Task: estimate the DFT-r2SCAN result for Ir (fcc) sigma-3 (112)[1-10] symmetric tilt grain boundary containing C (solute concentration at the boundary of 1 atom/0.72 nm²) (remark: this method missed its lab check).
Answer: segregation energy from an interstitial site in bulk Ir (negative if bound) (most stable site) -1.06 eV

Q: What does scalar-relativistic r2SCAN give for an isolated pair of neutral La atoms (lowest electronic state found, spin-unrestricted)?
A: The expectation value of S² (2.4 Å apart) is 0.21 and the expectation value of S² (2.6 Å apart) is 12.01.

Q: What does DFT-r2SCAN give for the complex formed by F incorporated on the O sublattice and the H interstitial (F_O–H_i) in monoclinic HfO2 (charge -2, on the O site with 4 Hf at 2.14 to 2.25 Å, atom: F with 3 Hf at 2.09 to 2.33 Å and 6 O at 2.39 to 2.69 Å, part of the defect)?
A: The Bader charge of F (ground state) is -0.81 e.

Q: What does r2SCAN+rVV10//rev-vdW-DF2 give for SiH2OH(ads) on Ru(10-15) (remark: the same calculation in rev-vdW-DF2 missed its lab check; a bond is so stretched that an adsorbate may be little more than its pieces; some starts fell apart, so it may be short-lived)?
A: The formation energy (against H2O(g), SiH4(g) and H2(g)) is -3.61 eV.

Task: estimate the PBE0-D3(BJ)/SMD//B3LYP-D4 with no outer waters result for the binding of the C2H2N3⁻ anion to [Mn(H2O)6]²⁺ yielding [Mn(C2H2N3)(H2O)5]⁺ + H2O in water (ligand, in any protonation state: 1,2,4-triazole) (remark: the same calculation in ωB97M-V/SMD missed its lab check; the method's mean absolute error on like measurements is 8.8 log units).
Answer: log10 of the binding constant at 25 °C 9.0

Task: estimate the HSE06 on r2SCAN geometries result for an O atom (bonded to 2 In and 2 Zn; 3.24 Å from the defect) at an O vacancy holding one H (charge +1; as H on metal; the missing O was bonded to 3 In and 1 Ga; nearest metals Ga at 1.8 Å, In at 2.2 Å, In at 2.3 Å, In at 2.3 Å and In at 3.4 Å) in amorphous InGaZnO_x (In/Ga/Zn molar ratio 5/1/3) (remark: such values missed their lab check; a learned potential made the glass).
Answer: quadrupole coupling C_Q of ¹⁷O -3.06 MHz

Task: estimate the TASK on r2SCAN geometries result for R3m InGaZnO4 with 11.1% of the In atoms replaced by Sb (1.4×10²¹ cm⁻³) (layered Ga/Zn ordering, periodically repeated neutral impurities, r2SCAN lattice of the pure host crystal, spin-orbit coupling not included) (remark: not checked against measurements).
Answer: band velocity relative to the undoped band's (corrected for the array's band folding, conduction band, at the level that one electron per dopant would reach) 0.95, spectral weight kept by the unfolded band (conduction band, at the level that one electron per dopant would reach) 82 %, share of the band on Sb (conduction band, at the level that one electron per dopant would reach) 3.1 % and share of the band on the replaced atom before doping (conduction band, at the level that one electron per dopant would reach) 2.8 %

Q: What does scalar-relativistic CCSD(T) give for an isolated pair of neutral Ca and Ti atoms (lowest electronic state found, relative to the separate atoms) (remark: not checked against measurements)?
A: The interaction energy (2.4 Å apart) is 1.353 eV.

Q: What does RPBE give for cobalt at the coincidence-lattice interface of ruthenium (0001) with the titanium-terminated (111) face of TiN (1.01 nm² of interface per solute atom, surface cell ratio 16:13, relative rotation 13.9°, residual TiN strain 0.3% / 0.3%) (remark: the same calculation in r2SCAN missed its lab check; an idealized interface, with no sites tried inside the TiN; the conductor would break within itself first)?
A: The Rice-Wang change in the work of separation per solute atom (negative if embrittling) (solute on the Ru fracture surface) is 0.15 eV.

Q: What does ωB97M(2) with measured sublimation enthalpies and rev-vdW-DF2's formation energy of the solid give for the reaction Al(CH3CH(CH2)CH3)3(g) + IrH(PF3)4(g) → IrAl(s) + 3 CH3C(CH2)CH3(g) + 4 PF3(g) + 2 H2(g) (remark: the same calculation in ωB97M-V missed its lab check)?
A: The reaction enthalpy at 298 K is 3.29 eV.

Task: estimate the DFT-r2SCAN result for an O atom (bonded to 1 In, 1 Ga and 1 Zn; 2.77 Å from the defect) at an O vacancy holding one H (charge +1; as H on metal; the missing O was bonded to 1 In and 2 Ga; nearest metals In at 1.9 Å, Ga at 2.4 Å, Ga at 2.7 Å, Zn at 3.2 Å and Zn at 3.3 Å) in amorphous InGaZnO_x (In/Ga/Zn molar ratio 2/1/1) (remark: such values missed their lab check; a learned potential made the glass).
Answer: quadrupole coupling C_Q of ¹⁷O 5.12 MHz and field-gradient asymmetry η 0.65

Q: What does PBEsol ΔSCF on HSE06 geometries give for a Si atom (bonded to 3 O at 1.61 to 1.63 Å and 1 N at 1.67 Å; 2.2 Å into the amorphous SiO2 from the Si/SiO2 interface at the channel's upper face) in a stack of Si(001)/nitrided SiO2/HfO2 stack (remark: atoms' shifts narrowly missed their lab check; one small model of the interface; the frozen core made Si's shifts 12% too large in test molecules; includes this model's interface dipole)?
A: The core-level Si 2p binding-energy shift (relative to the mean line inside the Si) is 2.29 eV, the initial-state part of the Si 2p shift (relative to the mean line inside the Si) is 0.55 eV and the final-state (screening) part of the Si 2p shift (relative to the mean line inside the Si) is 1.74 eV.

Task: estimate the DFT-PBEsol result for charge-compensated Gd/Sc co-doped polar orthorhombic HfO2 (Pca2_1) with Gd on 6.25% and Sc on 6.25% of cation sites and vacancies on 3.12% of O sites (fully relaxed, one Hf28Gd2Sc2O62 special quasirandom structure (SQS), single-domain, x_1 along the long axis and x_3 along P, with P referenced to fluorite) (remark: not checked against measurements).
Answer: piezoelectric constant e33 -1.08 C/m², piezoelectric constant e31 -0.94 C/m², piezoelectric constant e32 -1.21 C/m², piezoelectric constant e15 -0.06 C/m² and piezoelectric constant e24 0.62 C/m²

Q: What does HSE06 on r2SCAN geometries give for a Ga atom (neighbours O at 1.82, 1.83, 1.86 and 1.88 Å; H at 2.19 Å; nearest metal Ga at 3.01 Å; 2.19 Å from the defect) at interstitial H (charge 0; as H on metal; nearest metals Zn at 1.9 Å, Ga at 1.9 Å, Ga at 2.2 Å, Ga at 2.9 Å and Zn at 2.9 Å) in amorphous Ga-Zn-O with Ga:Zn = 5:1 (remark: a learned potential made the glass; this method's Ga and In couplings were 30 to 70% too small in two measured radicals; the isotropic part lacks core polarization; this form is never the stable one in HSE06)?
A: The isotropic ⁶⁹Ga hyperfine coupling is -60.7 MHz, the principal ⁶⁹Ga hyperfine value (smallest in size) is -58.6 MHz, the principal ⁶⁹Ga hyperfine value (middle in size) is -61.2 MHz and the principal ⁶⁹Ga hyperfine value (largest in size) is -62.4 MHz.

Q: What does PW6B95-D3(BJ)//ωB97X-D3(BJ) give for the gas-phase reaction Si(CH3)3(NHSi(CH3)3) + SiCl(OSiH3)3 → SiCl(CH3)3 + Si(CH3)3(NHSi(OSiH3)3) (second reactant: a molecular model of a chloride; surface modeled: silica) (remark: not checked against measurements)?
A: The reaction enthalpy at 298 K is -34.3 kJ/mol.

Task: estimate the LC-ωPBE-D3(BJ)/SMD//B3LYP-D4 with no outer waters result for the reaction [Cu(NH3)2(H2O)4]²⁺ + NH3 ⇌ [Cu(NH3)3(H2O)2]²⁺ + 2 H2O in aqueous solution (remark: the same calculation in ωB97M-V/SMD missed its lab check; the method's mean absolute error on like measurements is 8.8 log units).
Answer: log10 of the binding constant at 25 °C 8.0

Q: What does HSE06 (partly with r2SCAN force constants) + T-matrix and Boltzmann transport give for Pt incorporated on the Ga sublattice (Pt_Ga) in monoclinic Ga2O3 (Ga_oct site, charge state +1, n_def = 1 × 10²⁰ cm⁻³, scattering by free carriers not included) (remark: the same calculation in r2SCAN missed its lab check on dopants that give free carriers)?
A: The mean phonon-defect scattering rate from the mass change alone (1.5 THz) is 2.2 ns⁻¹, the mean phonon-defect scattering rate from the mass change alone (2 THz) is 13 ns⁻¹, the mean phonon-defect scattering rate from the mass change alone (3 THz) is 99 ns⁻¹, the mean phonon-defect scattering rate from the mass change alone (4 THz) is 55 ns⁻¹ and the mean phonon-defect scattering rate from the mass change alone (6 THz) is 28 ns⁻¹.

Q: What does r2SCAN+rVV10 give for H_ad–Ti_Mo complex, free-standing 2H-phase MoS2 single layer?
A: The most stable charge with Fermi level in mid gap is -1 e.

Q: What does r2SCAN with HSE06 band edges give for the Ar interstitial (Ar_i) in rutile TiO2 (growth conditions chosen to minimise the dopant's formation energy, Ar chemical potential 0 eV referenced to the element) (remark: a lower state may be missing; the guest may have taken a host atom's site; not checked against measurements)?
A: The formation energy with Fermi level at valence band top (charge +2) is 3.48 eV and the formation energy with Fermi level in mid gap is 6.85 eV.

Q: What does transition-state theory on rev-vdW-DF2//r2SCAN+rVV10 give for the reaction Si-H* + Hf(NEtMe)4 → Si-NEtMe* + HfH(NEtMe)3 (ligand's swap with surface hydrogen) on H-saturated Si(100)-(2×1) dimer surface, one H per dimer atom (1.18 nm² supercell) (remark: not checked against measurements; crowded by its periodic images; the products lie above the transition state)?
A: The log10 of the rate constant of crossing the barrier in s⁻¹ (from the adsorbed state, 100 °C) is 0.5, the log10 of the rate constant of crossing the barrier in s⁻¹ (from the adsorbed state, 200 °C) is 3.1, the log10 of the rate constant of crossing the barrier in s⁻¹ (from the adsorbed state, 300 °C) is 4.7 and the log10 of the rate constant of crossing the barrier in s⁻¹ (from the adsorbed state, 400 °C) is 5.9.

Q: What does DFT-r2SCAN give for Sc3As2 (scandium arsenide) in Pnma, no. 62 (at the r2SCAN equilibrium geometry, lattice constants ordered b < a < c)?
A: The ballistic conductance per area (across the (111) plane) is 0.303 ×10¹⁵ S/m².

Task: estimate the PBE0-D3(BJ) on r2SCAN+rVV10 geometries result for the reaction Si-N + HBr → Si-Br + H-N of one molecule with one Si-N bond in amorphous Si2N2O (at one 1.78 Å bond picked as typical, with the attacked Si bonded to 1 O and 3 N, and the leaving N to 3 Si at angles of 123° and 123° to the bond) (remark: a learned potential made the glass; the molecule splits at another bond first; the attacked bond doesn't fully break).
Answer: calculated gap of the cell at Γ (in the product) 5.27 eV

Q: What does PBE0-D3(BJ) give for the gas-phase reaction MoCpMe(CO)3 + H2 → MoHMe(CO)3 + CpH (remark: not checked against measurements)?
A: The reaction enthalpy at 298 K is 232.1 kJ/mol and the reaction entropy at 298 K and 1 bar is 86 J/(mol K).

Task: estimate the r2SCAN-D4//PBE0-D3(BJ) result for the gas-phase reaction TePh2 → TePh + Ph (remark: not checked against measurements).
Answer: bond dissociation enthalpy at 298 K 243.0 kJ/mol

Task: estimate the rev-vdW-DF2 result for the band of the Si-N stretch of NH2 bonded to Si (mixed with the motion of the slab's own bonds; bend of NH bonded to two Si; one mode per cell) at the reacting site after the step N-HfCl3* + NH3 → N-HfCl2(NH2)* + HCl (earlier: HfCl4 binds at N-H and loses Cl as HCl) on β-Si3N4(0001) with surface densities of 6.0 nm⁻² for NH2 and 6.0 nm⁻² for NH (1.5 nm² surface cell) (remark: not checked against measurements; the product may have lower forms).
Answer: infrared intensity (per cell, field normal to the surface) 3.7 km/mol

Q: What does LC-ωPBE-D3(BJ)/SMD//B3LYP-D4 give for the cleavage of the Si–Si bond in the Si cluster model SiH2(OH)-SiF3 by aqueous HF2⁻ (associative pathway, 3 additional explicit waters, etchant concentration 1 mol/L) (remark: this method missed its lab check)?
A: The Gibbs energy of the third intermediate relative to the separated reactants (with the bond broken and a new group on the center, 25 °C) is 28.6 kJ/mol and the Gibbs energy of the product complex relative to the separated reactants (25 °C) is -99.4 kJ/mol.

Q: What does DFT-HSE06 give for interstitial Ga in zinc-blende GaP in F-43m (charge 0, spin 1/2, about Cs symmetry, nucleus: Ga with 4 P at 2.33 to 2.38 Å, 2.93 Å from the atom with the most spin) (remark: this charge is never the stable one; the state is in doubt; the isotropic part lacks core polarization)?
A: The isotropic ⁶⁹Ga hyperfine coupling a is 74.6 MHz and the axial ⁶⁹Ga hyperfine coupling b (A∥ = a + 2b) is 0.54 MHz.

Q: What does HSE06 on r2SCAN geometries give for a Ga atom (bonded to 4 O; 2.71 Å from the defect) at interstitial H (charge -1; as a hydroxyl; nearest metals Zn at 2.5 Å, Ga at 2.7 Å, Ga at 2.8 Å, Zn at 2.8 Å and In at 2.9 Å) in a-InGaZnO4 model prepared by cooling at 3 K/ps (remark: such values missed their lab check; a learned potential made the glass; metals trap two of the electrons, and in HSE06 such forms are almost never as stable as charge +1)?
A: The quadrupole coupling C_Q of ⁷¹Ga is 27.7 MHz.

Q: What does rev-vdW-DF2//r2SCAN+rVV10 give for the reaction SiH2Cl2(g) → SiH2Cl* + Cl* (dissociative adsorption) at the two atoms of one dimer (bare Ge and bare Ge) on otherwise H-terminated Si(001)-(2×1) (2.36 nm² supercell) (remark: not checked against measurements)?
A: The adsorption energy before reaction (negative if bound) is -0.39 eV and the reaction energy (from the separated reactants to the product) is -1.44 eV.

Q: What does rev-vdW-DF2//r2SCAN+rVV10 give for the reaction O-[C6H15Si]* + MoCl5 → O-MoCl4* + [C6H15Si]Cl at a full inhibitor layer of (tert-butyl)(dimethylamino)dimethylsilane (bound by SiMe2(tBu)(NMe2) + H* → SiC6H15* + C2H7N; 2.1 per nm²) on a-SiO2 with a surface OH coverage of 4.1 per nm² (surface cell area 1.45 nm²) (remark: not checked against measurements; one patch of a glass that a learned potential made; the slab has a lower form)?
A: The reaction energy (from the separated reactants to the adsorbed products) is 1.39 eV and the reaction energy (from the separated reactants to the separated products) is 0.25 eV.

Task: estimate the r2SCAN+rVV10 result for a substrate-free film with 6 layers of cations cut parallel to (001) from a theta-phase Al2O3 crystal (C2/m) (Miller indices referred to a 11.8 × 2.9 × 5.6 Å cell, 2×1 surface cell, 1 H2O adsorbed per 34 Å² cell on each surface) (remark: not checked against measurements).
Answer: mean bond length of O bound to 2 cations (at the surface) 1.80 Å, mean Bader charge of O bound to 2 cations (at the surface) -1.59 e, mean bond length of O bound to 3 cations (at the surface) 1.83 Å, mean Bader charge of O bound to 3 cations (at the surface) -1.66 e, mean bond length of O bound to 4 cations (at the surface) 1.93 Å and mean Bader charge of O bound to 4 cations (at the surface) -1.68 e

Q: What does scalar-relativistic CCSD(T) give for an isolated neutral Cr–Ni atom pair (energies in the center-of-mass system, collision at zero impact parameter, lowest state found) (remark: not checked against measurements)?
A: The distance of closest approach (at 30 eV) is 1.144 Å, the distance of closest approach (at 100 eV) is 0.915 Å, the distance of closest approach (at 300 eV) is 0.707 Å, the distance of closest approach (at 1000 eV) is 0.516 Å and the distance of closest approach (at 3000 eV) is 0.3597 Å.